Computed values

## Ca2MnGaO5 (space group Cm), P substituting for O (next to 1 Ga), 1 in 20
r2SCAN meta-GGA results
substitution energy: 5.2 eV

## PtHf₆Se₂ (space group P31m, no. 157), S_Se, sublattice concentration 1/12
HSE06 hybrid DFT results
remark: doubtful: it includes the strain energy of another functional's geometry
substitution energy: -0.1 eV

## orthorhombic barium orthosilicate (space group Pnma, no. 62), B_Si, sublattice concentration 1/4
MS-PBEl results
remark: doubtful: it includes the strain energy of another functional's geometry
substitution energy: 3.6 eV

## B4C (space group Cm), As substituting for C (site 1 of 3), 1 in 12
HSE06 hybrid DFT results
remark: doubtful: it includes the strain energy of another functional's geometry
substitution energy: 4.4 eV

## Zn2In3 (space group P63/mmc), Cd substituting for In (10-fold site), 1 in 18
r2SCAN meta-GGA results
substitution energy: 0.2 eV

## Zr₄C₂SbS (space group P-6m2, no. 187), Hf_Zr (site 1 of 2), sublattice concentration 1/16
r2SCAN meta-GGA results
substitution energy: 0.1 eV

## GeS₂ (germanium disulfide) (space group P4₂/nmc, no. 137), Bi_Ge, sublattice concentration 1/8
rVV10 results
substitution energy: 1.5 eV

## TiZrSe₄ (space group P2/m, no. 10), Mg_Ti, sublattice concentration 1/4
r2SCAN meta-GGA results
remark: doubtful: it includes the strain energy of another functional's geometry
substitution energy: 2.2 eV

## Si2CGe (space group Pmc21), Al substituting for Si (site 1 of 4), 1 in 16
HSE06 hybrid DFT results
remark: doubtful: it includes the strain energy of another functional's geometry
substitution energy: -0.7 eV

## ZrTl₂F₆ (space group P-3m1, no. 164), Cd_Tl, sublattice concentration 1/6
DFT (PBEsol) results
substitution energy: 1.8 eV

## KC (space group I4₁/acd, no. 142), B_C, sublattice concentration 1/16
DFT (PBEsol) results
substitution energy: 2.3 eV

## Hf₃O (space group P6₃22, no. 182), N_O, sublattice concentration 1/6
SevenNet-0 (machine-learned potential) results
substitution energy: 1.3 eV

## GaIn₃As₄ (space group Amm2, no. 38), Cd_In (site 2 of 4), sublattice concentration 1/12
HSE06 hybrid DFT results
remark: doubtful: it includes the strain energy of another functional's geometry
substitution energy: 1.1 eV

## monoclinic LaTaO4 (space group P21/c), Sr substituting for La, 1 in 4
r²SCAN+rVV10 results
substitution energy: 4.2 eV

## TiRuP (space group P31m), As substituting for P (next to 6 Ru and 3 Ti), 1 in 9
MS0 results
remark: doubtful: it includes the strain energy of another functional's geometry
substitution energy: 0.7 eV

## Nb5Si3 (space group P63/mcm), Sb substituting for Nb (8-fold site), 1 in 20
SCAN+rVV10 results
remark: doubtful: it includes the strain energy of another functional's geometry
substitution energy: 3.6 eV

## Bi₂Ba₂O₇ (space group Imma, no. 74), Ge_Bi (site 1 of 2), sublattice concentration 1/8
r²SCAN+SOC results
remark: doubtful: it includes the strain energy of another functional's geometry
substitution energy: -0.5 eV

## C40 chromium disilicide, Pd_Si, sublattice concentration 1/18
DFT (PBEsol) results
substitution energy: 1.4 eV

## Ti₄BN₂ (space group Cmcm, no. 63), C_N, sublattice concentration 1/12
HSE06 hybrid DFT results
substitution energy: 1.9 eV

## Zr₃Se₂Te₄ (space group P-3m1, no. 164), Bi_Zr (next to 6 Te), sublattice concentration 1/12
r²SCAN+D3(BJ) results
substitution energy: 3.6 eV

## TiCaN₂ (space group Pmmn, no. 59), Si_N (6-fold site), sublattice concentration 1/16
DFT (PBEsol) results
remark: doubtful
substitution energy: 4.5 eV

## C54 titanium disilicide (space group Fddd, no. 70), Mg_Si, sublattice concentration 1/24
HSE06 hybrid DFT results
substitution energy: 1.8 eV

## AmSb (space group R-3m), Y substituting for Am, 1 in 14
rVV10 results
remark: doubtful: it includes the strain energy of another functional's geometry
substitution energy: -0.7 eV

## α-PbO2-type tin dioxide (space group Pbcn, no. 60), P_Sn, sublattice concentration 1/8
HSE06 hybrid DFT results
remark: doubtful: it includes the strain energy of another functional's geometry
substitution energy: 2.0 eV

## Ta5GaB2 (space group Fmmm), N substituting for B, 1 in 8
r2SCAN meta-GGA results
substitution energy: 0.6 eV

## CuInTe₂ (copper indium telluride) (space group I-42d, no. 122), Sr_In, sublattice concentration 1/8
r2SCAN meta-GGA results
remark: doubtful
substitution energy: -1.3 eV

## HgP2 (space group Cm), As substituting for P (site 2 of 2), 1 in 24
HSE06+D3(BJ) results
substitution energy: 0.1 eV

## Pd3Ag5 (space group Cmmm), Au substituting for Ag (site 2 of 3), 1 in 20
DFT (PBEsol) results
substitution energy: -0.2 eV

## cubic FeBaO₃, Sn_Fe, sublattice concentration 1/8
r2SCAN meta-GGA results
remark: doubtful
substitution energy: -1.0 eV

## Ba2TiTaO6 (space group Fm-3m), Mo substituting for Ta, 1 in 4
HSE06 hybrid DFT results
remark: doubtful
substitution energy: 1.5 eV

## Cr4VTe8 (space group P-3m1), Bi substituting for Te (3-fold site), 1 in 16
DFT-LDA results
remark: doubtful: it includes the strain energy of another functional's geometry
substitution energy: 1.3 eV

## BaZnP₂O₇ (barium zinc pyrophosphate) (space group P-1, no. 2), Sr_Ba, sublattice concentration 1/4
r²SCAN+D4 results
remark: doubtful: it includes the strain energy of another functional's geometry
substitution energy: 0.2 eV